DFT results

| Formula | Space group | Case | Functional | Remark | Result | expt. |
|---|---|---|---|---|---|---|
| SrBiO2I | Cmcm, No. 63 | - | r2SCAN meta-GGA | - | enthalpy of formation -2.07 eV/atom | - |
| Ta2NbTe6 | Cm, No. 8 | - | PET-OMAD-S (machine-learned potential) | - | average volume per atom 25.4 Å³ per atom | - |
| monostrontium ruthenate | I4/mcm, No. 140 | - | DFT (PBE) | - | net spin moment 0.36 Bohr magnetons per atom | SrRuO3 (perovskite): saturation moment per atom = 0.32 μB (approximate, ground state) |
| W3MoGeSi7 | Cm, No. 8 | V_Si^× (site 7 of 7), supercell of 36 atoms | rev-vdW-DF2 | - | average DOS within approximately ±0.4 eV of the Fermi level 0.311 states/eV per atom | - |
| Cu2O | Pn-3m | neutral O vacancy, 24-atom cell, Cu-rich | PET-OMat-S (machine-learned potential) | - | formation enthalpy 0.94 eV | - |
| NbMoN2 | P-6m2, No. 187 | - | DFT (PBE) | - | average DOS within approximately ±0.2 eV of the Fermi level 0.440 states/eV per atom; average band velocity magnitude at E_F 4.924 10⁵ m/s | - |
| GaAl2SbAs2(11-20) surface | P3m1, No. 156 | 6.3 Å thick | DFT (PBE) | - | surface energy per unit area 0.59 J/m^2 | - |
| Mg2AlN2I | I-4m2, No. 119 | V_N^×, supercell of 30 atoms | r2SCAN meta-GGA | - | total magnetic moment per cell 1 Bohr magnetons; maximum local spin moment 0.104 Bohr magnetons | - |
| lithium metaaluminate | P41212, No. 92 | Al_i^×, supercell of 32 atoms | DFT (PBEsol) | - | total magnetic moment per cell 1 Bohr magnetons; maximum local spin moment 0.038 Bohr magnetons | - |
| InLiO | P4/mmm, No. 123 | ε_biaxial = -1.5%, strain plane (001) in the ordered-cell basis | DFT (PBEsol) | - | length of lattice vector a 2.938 angstrom; length of lattice vector c 4.474 angstrom | - |
| La2Si3N4O3(100) surface | P-421m, No. 113 | 11.7 Å thick | HSE03 | - | conduction band minimum below the vacuum level 1.89 eV | - |
| InGa4Sb5(11-20) surface | R3m, No. 160 | 6.6 Å thick | RPBE | - | conduction band minimum below the vacuum level 4.27 eV | - |
| KAuS(100) surface | Cmcm, No. 63 | 12.5 Å thick | r2SCAN meta-GGA | - | computed band gap 2.41 eV | - |
| TaNbN2 | P-6m2 | (11-20) surface, 7.3 Å film | DFT (PBE) | doubtful: it includes the strain energy of another functional's geometry | surface energy per unit area 3.16 J/m^2 | - |
| Pb2STe | R-3m | P substituting for Te, 1 in 7 | DFT (PBEsol) | - | substitution energy 1.59 eV | - |
| β-trisilicon tetranitride | - | Ga_Si, 16.7% Ga doping | DFT (PBEsol) | doubtful | total magnetic moment per cell 0.187 Bohr magnetons; maximum local spin moment 0.052 Bohr magnetons | - |